Simulation summary

Formula & Case & Method & Remark & Thermochemical threshold E$_{th}$(0 K) [eV] \\
\hline
gas-phase dissociative ionization e⁻ + GeHMe2 → GeMe2⁺ + H + 2 e⁻ & - & B2GP-PLYP-D3(BJ)//ωB97X-D3(BJ) & not checked against measurements & 10.06 \\
gas-phase dissociative ionization e⁻ + BCl2(OiPr) → BCl2 + OiPr⁺ (rearranged) + 2 e⁻ & - & PBE0-D3(BJ)//ωB97X-D3(BJ) & not checked against measurements & 11.33 \\
gas-phase dissociative ionization e⁻ + Si(NMe2)(OEt) → Si(NMe2) + OEt⁺ (rearranged) + 2 e⁻ & - & CCSD(T)//ωB97X-D3(BJ) & not checked against measurements & 10.93 \\
electron-induced heterolysis SnF(NH$_{2}$)$_{3}$ → SnF(NH$_{2}$)$_{2}$⁺ + NH$_{2}$⁻ in the gas phase & - & PBE0-D3(BJ)//ωB97X-D3(BJ) & not checked against measurements & 10.01 \\
gas-phase dissociative ionization e⁻ + GeMe3I → GeMe3⁺ + I + 2 e⁻ & - & B2GP-PLYP-D3(BJ)//ωB97X-D3(BJ) & not checked against measurements & 9.48 \\
gas-phase ion-pair formation e⁻ + nPrSH → nPr⁺ (rearranged) + SH⁻ + e⁻ & parent molecule: 1-propanethiol & CCSD(T)//ωB97X-D3(BJ) & not checked against measurements & 8.15 \\
gas-phase dissociative electron attachment e⁻ + SiCl2(NHtBu) → SiCl2⁻ + NHtBu & - & ωB97M-V//ωB97X-D3(BJ) & not checked against measurements & 1.34 \\
gas-phase dissociative ionization e⁻ + WF5(OtBu) → WF5⁺ + OtBu + 2 e⁻ & - & r2SCAN-D4//ωB97X-D3(BJ) & not checked against measurements & 12.99 \\